First-principles data

When Y_C in cubic diamond (C) (Q = 0, S = 1/2, point group ~Cs) is calculated with PBEsol on HSE06 geometries, the total carbon spin population is 0.87 electrons and the total yttrium spin population is 0.13 electrons.
When a N_C-Cl_C pair in 4H-SiC (4H polytype, q = +1, S = 1/2, C(h)–C(h) sites, near-C1 symmetry) is calculated with DD-PBE0 on HSE06 geometries, the total carbon spin population is 0.28 electrons, the total chlorine spin population is 0.02 electrons, the total nitrogen spin population is 0.00 electrons and the total silicon spin population is 0.70 electrons.
We ran DD-PBE0 on HSE06 geometries on a Si_Ga-C_O pair in β-Ga2O3 [C2/m, No. 12] (defect charge 0, electron spin 1/2, Ga site with 4 Ga–O bonds averaging 1.84 Å and O site with 3 O–Ga bonds averaging 1.87 Å, symmetry approx. C1) and found that its total carbon spin population is 0.80 electrons, its total gallium spin population is 0.01 electrons, its total oxygen spin population is 0.16 electrons and its total silicon spin population is 0.03 electrons.
When C on O's site in bixbyite In2O3 [Ia-3] (charge +3, spin 1/2, about C1 symmetry) is calculated with r2SCAN on HSE06 geometries (remark: this charge is never the stable one), the total carbon spin population is 0.07 electrons, the total indium spin population is 0.48 electrons and the total oxygen spin population is 0.45 electrons.
We ran r2SCAN on HSE06 geometries on an Y_Hf-C_O pair in monoclinic HfO2 [P21/c, No. 14] (q = +2, S = 1/2, 3-fold coordinated O site with a mean Hf–O distance of 2.08 Å, approximate C1 symmetry) and found that its total carbon spin population is 0.54 electrons, its total hafnium spin population is 0.17 electrons, its total oxygen spin population is 0.29 electrons and its total yttrium spin population is 0.00 electrons.
We ran DFT-HSE06 on C_O in rutile SnO2 [P42/mnm, No. 136] (spin-1/2 center with charge +3 and roughly C1 symmetry) (remark: this charge is never the stable one; a lower, rearranged state exists) and found that its total carbon spin population is 0.49 electrons, its total oxygen spin population is 0.38 electrons and its total tin spin population is 0.13 electrons.
We ran DD-PBE0 on HSE06 geometries on a Hf_Si-C_Si pair in alpha-quartz SiO2 (spin-1/2 center with charge +1 and roughly C1 symmetry) and found that its total carbon spin population is 0.00 electrons, its total hafnium spin population is 0.00 electrons, its total oxygen spin population is 1.01 electrons and its total silicon spin population is -0.01 electrons.